DFT-LDA predicts that C8H18N2Te4 (C2/m, #12) (+1.5% biaxial strain parallel to (100)) has a mean electron mass of 1.24 m_e. vdW-DF2 predicts that SrSc2S3O (Cmc21) (+1.5% biaxial strain in the (001) plane) has a theoretical band gap of 1.16 eV. rVV10 predicts that C2H6Mg (P2_1/c, #14) has a mean electron mass of 0.47 m_e. r²SCAN gives Al5InAs3P3 (P3m1, #156) a bulk modulus of 79 GPa. HISS gives AuNb (P4/mmm, #123) (+2% biaxial strain parallel to (001)) a theoretical band gap of 0.00 eV. r²SCAN gives HfPbSiO5 (C2/c, #15) (+0.75% biaxial strain parallel to (100)) a theoretical smallest direct gap of 4.093 eV. WC predicts that FeLiCs2Cl6 (Fm-3m, #225) (remark: not the ground state) has a mean electron mass of 2.91 m_e. r²SCAN gives Sr6CTeCl6 (P4/mmm) a shear modulus (Hill average) of 20.17 GPa, a Young's modulus (Hill average) of 50.38 GPa, an elastic constant C11 of 80.46 GPa, an elastic constant C12 of 8.86 GPa, an elastic constant C13 of 10.39 GPa and an elastic constant C33 of 81.19 GPa. r²SCAN gives Ti4C3Sn (R-3m, #166) (same cell size and shape as Ti4C3Bi) a density of states within about 0.2 eV of the Fermi level of 0.421 states/eV per atom. r²SCAN gives V2TaGe2 (P4/mbm, #127) (uniaxially strained by -1% along [100]) a reflectance at 589 nm of 53.01 %, a refractive index at 589 nm of 3.191, an extinction coefficient at 589 nm of 3.099, a refractive index at 193 nm of 2.371 and an extinction coefficient at 193 nm of 2.526. M08-SO gives BeTe (F-43m) (+2.4% uniaxial strain along [110]) a theoretical band gap of 4.13 eV. Experiment gives unstrained BeTe (F-43m) a band gap of 2.8 eV. vdW-DF-C09 predicts that cadmium indium sulfide (R-3m, #166) has a hole mass (harmonic mean over directions) of 0.898 m_e. Measurements on CdIn2S4 (Fd-3m) find a hole mass of 0.3 m_e.